crystal, symmetry, functional, CBM effective mass [m0]
tetragonal Li4HfS4, "I-42m, tetragonal", optB88-vdW, 0.69